DFT results

F⁻ production by DEA to gas-phase SeF3 with SeF2 as the neutral fragment by PBE0-D3(BJ)//ωB97X-D3(BJ) (remark: not checked against measurements) → thermochemical onset at 0 K -0.47 eV
dissociative ionization of gaseous CH2ClI into CH2Cl + I⁺ + 2 e⁻ by electron impact by B2GP-PLYP-D3(BJ)//ωB97X-D3(BJ) (remark: this method's mean absolute error is over its lab check's limit) → thermochemical onset at 0 K 12.30 eV
gas-phase dissociative ionization e⁻ + Hacac → CH3C(CH)OH⁺ (rearranged) + CH3CO + 2 e⁻, parent molecule: acetylacetone (enol) by B2GP-PLYP-D3(BJ)//ωB97X-D3(BJ) (remark: this method's mean absolute error is over its lab check's limit) → thermochemical onset at 0 K 11.76 eV
gas-phase DI channel e⁻ + WOCl4(OH2) → 2e⁻ + WOCl3(OH2)⁺ + Cl by ωB97M-V//ωB97X-D3(BJ) (remark: not checked against measurements) → thermochemical onset at 0 K 10.57 eV
ion-pair production in the gas phase (e + SnOF2 → SnOF⁺ + F⁻ + e) by r2SCAN-D4//ωB97X-D3(BJ) (remark: not checked against measurements; a ground state's spin is unsure) → thermochemical onset at 0 K 10.52 eV
the gas-phase dissociative electron attachment e⁻ + Hf(SiH3)(OMe)3 → Hf(OMe)3⁻ + SiH3 by PBE0-D3(BJ)//ωB97X-D3(BJ) (remark: not checked against measurements) → thermochemical onset at 0 K 2.56 eV
the gas-phase dissociative ionization e⁻ + GaOCl → GaO⁺ + Cl + 2 e⁻ by r2SCAN-D4//ωB97X-D3(BJ) (remark: not checked against measurements) → thermochemical onset at 0 K 13.65 eV
Cl⁻ production by DEA to gas-phase SnCl2(NH2)2 with SnCl(NH2)2 as the neutral fragment by PBE0-D3(BJ)//ωB97X-D3(BJ) (remark: not checked against measurements) → thermochemical onset at 0 K 0.18 eV
gas-phase dipolar dissociation e⁻ + CoBr(CO)3 → CoBr(CO)2⁻ + CO⁺ + e⁻ by ωB97M-V//ωB97X-D3(BJ) (remark: not checked against measurements; a ground state's spin is unsure; spin-contaminated) → thermochemical onset at 0 K 13.47 eV
gas-phase dissociative ionization e⁻ + ZnMeI → ZnMe⁺ + I + 2 e⁻ by B2GP-PLYP-D3(BJ)//ωB97X-D3(BJ) (remark: not checked against measurements) → thermochemical onset at 0 K 10.69 eV
dissociative ionization of gaseous CH3Cl into CH2Cl + H⁺ + 2 e⁻ by electron impact by ωB97M-V//ωB97X-D3(BJ) → thermochemical onset at 0 K 17.65 eV
gas-phase DEA pathway from Ta(SH)4 to the fragment anion SH⁻ and its neutral counterpart Ta(SH)3 by CCSD(T)//ωB97X-D3(BJ) (remark: not checked against measurements; a ground state's spin is unsure) → thermochemical onset at 0 K 1.37 eV
gas-phase DI channel e⁻ + OsOCl → 2e⁻ + OsCl⁺ + O by r2SCAN-D4//ωB97X-D3(BJ) (remark: not checked against measurements) → thermochemical onset at 0 K 14.93 eV
dissociative ionization of gaseous GeH(GeH3) into Ge(GeH3) + H⁺ + 2 e⁻ by electron impact by B2GP-PLYP-D3(BJ)//ωB97X-D3(BJ) (remark: not checked against measurements) → thermochemical onset at 0 K 16.38 eV
dissociative electron capture by gaseous ZrCl2(NH2)2 to form the ZrCl2(NH2)⁻ anion and neutral NH2 by PBE0-D3(BJ)//ωB97X-D3(BJ) (remark: not checked against measurements) → thermochemical onset at 0 K 3.38 eV
the gas-phase dissociative electron attachment e⁻ + HfCl3(acac) → HfCl2(acac) + Cl⁻, acac: acetylacetonato by ωB97M-V//ωB97X-D3(BJ) (remark: not checked against measurements) → thermochemical onset at 0 K 0.83 eV